DFT results

| crystal | space group | case | theory | remark | result |
|---|---|---|---|---|---|
| amorphous Al2O3 with 7.2 F per nm² | - | etch step *AlF + HF(g) → *AlF-F + H (on 1 O) (HF splitting its H-F bond), at a site with one Al that starts bonded to F at 1.78, O at 1.80, O at 1.88, O at 1.88 and O at 1.88 Å, 1.11 nm² cell | HSE06-D3(BJ)//r2SCAN+rVV10 | a surface atom is also pulled from its site; one patch of a glass that a learned potential made; one site of one small amorphous model; the surface is metastable, as it has a lower form | theoretical thin-slab energy gap with the products still on the surface, taking surface states into account 5.68 eV |
| Ti–Pd pair (neutral atoms, isolated) | - | lowest electronic state found, relative to the separate atoms | scalar-relativistic PBE0 | not checked against measurements | pair potential V(r) at r = 0.6 Å 971.8 eV; pair potential V(r) at r = 0.7 Å 541.7 eV; pair potential V(r) at r = 0.8 Å 309.4 eV; pair potential V(r) at r = 0.9 Å 183.4 eV; pair potential V(r) at r = 1 Å 111.8 eV; pair potential V(r) at r = 1.1 Å 68.67 eV |
| tetragonal barium titanate | P4mm | Sn substitutional on Ba (Sn_Ba) | DD-RSH-CAM | the perfect host is probably unstable at 0 K; a further charge may be stable | highest stable defect charge state 2 e; lower end of the stable charge-state range 0.00 e |
| clean TiN(100) | - | reaction SiH2I2 → SiH2I* + I* at a full inhibitor layer of aniline (bound by aniline → C6H6N* + ½ H2; 4.5 per nm²), 1.78 nm² cell | rev-vdW-DF2//r2SCAN+rVV10 | not checked against measurements | energy of the adsorbed products relative to the separated reactants 0.50 eV |
| H3PO4-facilitated splitting of the Si–N linkage of Si(NHSiH3)2(NH2)-NHSiH3 (a molecular model of silicon nitride) by water in aqueous media | - | 3 further explicit waters, etchant at 1 mol/L, associative path | PBE0-D3(BJ)/SMD//B3LYP-D4 | this method missed its lab check | relative Gibbs energy of the post-reaction complex (25 °C, separated reactants as zero) -42.2 kJ mol⁻¹ |
| gas-phase dissociative electron attachment e⁻ + nBuOH → CH2CH2OH⁻ + C2H5 | - | parent molecule: 1-butanol | CCSD(T)//ωB97X-D3(BJ) | not checked against measurements | thermochemical onset at 0 K 3.10 eV |
| molybdenum disilicide (MoSi2) | I4/mmm | Si self-interstitial (Si_i) | DFT (r2SCAN) | another form has nearly the same energy | relaxation volume in a 225-site supercell 19.5 Å3; distance from the point-defect atom to the closest silicon atom 2.19 Å |
| gaseous TiCpF3⁻ | - | doublet, anion of: (cyclopentadienyl)trifluorotitanium | ωB97X-D3(BJ) | - | minimum Hirshfeld atomic spin population ρs(F) 0.02; max. Hirshfeld spin on any one F atom 0.04 |
| process CHFBrI(g) + e⁻ → CHFI(g) + Br⁺(g) + 2e⁻ | - | - | r2SCAN-D4//ωB97X-D3(BJ) | - | thermochemical onset at 0 K 14.45 eV |
| alpha-quartz SiO2 | P3221 | F on O's site next to Sn on Si's site, charge 0, spin 1/2, about C1 symmetry, nucleus: O with 1 Si at 1.61 Å and 1 Sn at 1.96 Å, 1.96 Å from the atom with the most spin | hybrid DFT (HSE06) | - | isotropic hyperfine interaction with the oxygen-17 nucleus -50.3 MHz; axial component of the ¹⁷O hyperfine tensor, (A∥ − A_iso)/2 -19.7 MHz; ¹⁷O quadrupolar coupling constant CQ -4.51 MHz; nuclear quadrupole coupling asymmetry η 0.89; Voronoi spin population of the atom 0.113 electrons; PAW-sphere s spin population of the atom 0.006 electrons |
| clean NiAl(110) | - | N atom (bonded to 2 N, and to Ni of the surface) of intact adsorbed benzotriazole, coverage 1.08 per nm² | PBEsol ΔSCF on r2SCAN+rVV10 geometries | its lab check passed, but had no case like this | Fermi-referenced N 1s XPS binding energy calibrated to a single measured peak 400.41 eV |
| the reaction cyclo[CH2CH2CHCHCH2CHCHCH]* → cyclo[CCH2CH2CHCHCHCH2CH]* + H* on Al/Ir-terminated IrAl(110) | - | - | rev-vdW-DF2 | not checked against measurements | reaction energy at infinite separation of the adsorbed species -0.26 eV |
| OH- and NH-terminated β-Si3N4(0001) (6.0 OH/nm², 6.0 NH/nm²) | - | reaction O-[C4H12NSi]* + MoO2Cl2 → O-MoOCl2(O[C4H12NSi])* at a full inhibitor layer of bis(dimethylamino)dimethylsilane (bound by SiMe2(NMe2)2 + H* → SiC4H12N* + C2H7N; 2.0 per nm²), 1.50 nm² cell | HSE06-D3(BJ)//r2SCAN+rVV10 | not checked against measurements; from a constrained structure, not a true saddle; the slab has a lower form | apparent barrier (transition state vs. separated reactants) 1.94 eV; activation energy from the adsorbed state 2.61 eV |
| the Si vacancy on Pd/Si-terminated Fe2P-type Pd2Si(0001) | - | ideal cut, lowest-energy termination | DFT (r2SCAN) | this method missed its lab check on pure metals' adatoms; the crystal distorts easily, so it may depend on the cell | diffusion barrier Em 0.97 eV; total activation energy of diffusion (E_form + E_mig), stoichiometric crystal at 300 °C 1.80 eV |
| magnesium oxide (MgO) | - | Mn substitutional on Mg (Mn_Mg), in its lowest form at each charge | hybrid DFT (HSE06) | the supercell may bias an open shell's anisotropy; not checked against measurements | isotropic elastic dipole in charge state 0 (positive for lattice expansion) 3.8 eV |
| monoclinic β-Ga2O3 (C2/m) with 4.17% of the Ga atoms replaced by Si (1.6×10²¹ cm⁻³) | - | periodic array of neutral dopants, site beside 4 O, at the undoped r2SCAN lattice, site symmetry m | DFT (r2SCAN) | the same calculation in HSE06 missed its lab check | relative SOC correction to m_opt for the undoped host with rigid bands at the same electron concentration n 0.0 % |